Simulation summary

Crystal  Case  Method  Remark  Isotropic component of the ⁹¹Zr hyperfine tensor [MHz]
monoclinic ZrO<sub>2</sub>  vacancy–carbon defect pair (V<sub>O</sub>–C<sub>O</sub>), charge -1, spin 1/2, on the O site with 4 Zr at a mean 2.21 Å and the O site with 3 Zr at a mean 2.09 Å, about C1 symmetry, nucleus: Zr with 5 O at 2.11 to 2.20 Å and 1 C at 2.12 Å, 4.15 Å from the atom with the most spin  HSE06 hybrid DFT  hardly checked against measurements for such a metal; much of the isotropic part may be the PAW potential's error; the isotropic part is numerically unsure by about 3 MHz; the orbital term is left out, and may be large; the isotropic part lacks core polarization  -6.18